Simulation summary

[PBEsol] In5Cu3 (Pm), -1.5% biaxial strain parallel to (001), zero out-of-plane strain: mean NN distance = 2.603 Å, shortest Cu–neighbor distance in the first coordination shell = 2.497 Å, first-shell Cu bond distance (max.) = 3.279 Å
[r²SCAN+D3(BJ)] ScCu2InO4 (P-3m1): bulk modulus K = 148 GPa
[PBEsol] ordered Ba1.5Sr0.5ZrNbO6 (I4mm), [001] axis strained uniaxially by +1%: cell volume per atom = 14 A^3/atom
[PET-MAD-S 1.6 (machine-learned potential)] L12 Cu3Pt: v_L (polycrystal) = 4.593 km s⁻¹, polycrystalline shear wave velocity = 2.391 km s⁻¹, Debye characteristic temperature from elastic data = 343.1 K
[WC] ordered Hf0.5Zr0.5O2 (P-4m2), +2% biaxial strain parallel to (001): cell volume per atom = 11 A^3/atom
[MS2] WSnS3Se (P3m1): electronic DOS in a window of about ±0.2 eV centered on the Fermi energy = 0.190 states/eV per atom
[PBE] Sn3Pd12Sb (Pmm2): E_form = -0.4 eV/atom
[MACE-MPA-0 (machine-learned potential)] ScPb2SbO6 (P4/mmm), +3.6% biaxial strain in the (100) plane: cell volume per atom = 14 A^3/atom
[WC] Fe2Pd3Co (Amm2): electronic DOS in a window of about ±0.2 eV centered on the Fermi energy = 0.985 states/eV per atom, spin polarization near E_F = -71.64 %, maximum local spin moment = 2.875 μB
[PBEsol] ordered In0.5Ga0.5Sb (P3m1), [11-20] axis strained uniaxially by -3.6%: avg. transverse strain ε_T = 0.904 %
[LDA] EuScAl8 (C2/m), -2.25% uniaxial strain along [010]: unit-cell parameter a = 12.10 Å, lattice constant b = 4.152 Å, lattice parameter c = 7.926 Å, crystal density = 3.637 g/cm³, mean NN distance = 2.642 Å, shortest Eu–neighbor distance in the first coordination shell = 3.216 Å
[LDA] Pt2Pd4Si3 (Amm2) (remark: doubtful: it includes the strain energy of another functional's geometry): E_form = -0.8 eV/atom
[PBEsol] HfSF2 (P4/mmm): single-crystal elastic constant C33 = 340.8 GPa, single-crystal elastic constant C44 = 24.55 GPa, isotropic Poisson ratio (VRH) = 0.297, v_L (polycrystal) = 5.708 km s⁻¹, polycrystalline shear wave velocity = 3.066 km s⁻¹, Debye characteristic temperature from elastic data = 372.2 K
[revPBE] BaCaHf2O6 (Amm2): E_form = -3.3 eV/atom
[PBEsol] GaCaLi3Te4 (P-43m) (remark: without LO-TO splitting): highest Γ-point phonon frequency = 391 cm⁻¹
[r2SCAN] CsKH6SnO6 (R3), +1% biaxial strain parallel to (0001): unit-cell parameter a = 7.006 Å, lattice parameter c = 12.39 Å, crystal density = 3.715 g/cm³, mean NN distance = 1.298 Å, shortest O–neighbor distance in the first coordination shell = 0.978 Å, first-shell O bond distance (max.) = 0.980 Å
[PET-MAD-S 1.6 (machine-learned potential)] wurtzite CdS (P6_3mc): lowest zone-center optical phonon frequency (negative if imaginary) = 40.82 cm⁻¹
[PBEsol] ZnLa (Pm-3m): single-crystal elastic constant C44 = 39.25 GPa, isotropic Poisson ratio (VRH) = 0.284, v_L (polycrystal) = 3.628 km s⁻¹, polycrystalline shear wave velocity = 1.994 km s⁻¹, Debye characteristic temperature from elastic data = 225.9 K
[PBE] NbHf5C2N4 (P-3m1): theoretical band gap = 0.0 eV
[LDA] PdPtSe2S2 (P2_1) (remark: doubtful: it relaxed to a cell whose proportions differ from the given one's by over 8%): cell volume per atom = 19 A^3/atom
[MACE-MPA-0 (machine-learned potential)] 1H-AlCaSi (P-6m2), +0.5% biaxial strain parallel to (0001): E_strain = 0.646 meV/atom, mean in-plane normal stress in the tension-positive convention = 0.913 GPa
[PBEsol] TiPbO3 (Pm-3m), using the PbZrO3 cell parameters (remark: doubtful): hole conductivity effective mass (directional harmonic mean) = 1.694 mₑ
[WC] GaAs: hole conductivity effective mass (directional harmonic mean) = 0.057 mₑ; vs observed: hole mass 0.45 m_e (300 K)
[HSE06@PBE] Cd4ZnSeS4 (Cm), +1.2% uniaxial strain along [010]: theoretical lowest direct bandgap = 1.981 eV
[Stillinger-Weber (force field)] Hg4SeTe3 (R3m): cell volume per atom = 32 A^3/atom
[PBEsol] 4H-SiC (P6_3mc): theoretical band gap = 2.1 eV; vs observed: band gap 3.1 eV (4H, 298 K)
[r2SCAN] Pb3Y5 (P6_3/mcm), +3% biaxial strain parallel to (10-10): cell volume per atom = 31 A^3/atom
[PET-OMAD-S (machine-learned potential)] hcp Pd (P63/mmc): shear modulus (VRH average) = 34.23 GPa, Young's modulus E in the Hill approximation = 97.03 GPa, single-crystal elastic constant C11 = 254.2 GPa, single-crystal elastic constant C12 = 202.8 GPa, single-crystal elastic constant C13 = 141.1 GPa, single-crystal elastic constant C33 = 285.2 GPa; vs observed: Pd (Fm-3m): shear modulus 48.3 GPa, Young's modulus 117 GPa (cold worked)
[PBE] ordered Hg0.375Zn0.625Se (P3m1): crystal density = 6.189 g/cm³, mean NN distance = 2.524 Å, unit-cell parameter a = 4.184 Å, lattice parameter c = 27.61 Å, ⟨d⟩ from the Se site to its 4 NNs = 2.575 Å
[PBE] Ni4PtCo3Si4 (Pm), shear strain of +1.2% between the [010] and [100] directions (remark: doubtful): electronic DOS in a window of about ±0.4 eV centered on the Fermi energy = 0.623 states/eV per atom
[r2SCAN] L12 Co3Nb (Pm-3m), 7.5 GPa: cell volume per atom = 11 A^3/atom
[PET-MAD-S 1.6 (machine-learned potential)] HfBaGe2Cl (Cc), [100] axis strained uniaxially by -2.4%: E_strain = 2.999 meV/atom, axial stress under uniaxial loading (tensile positive) = -1.570 GPa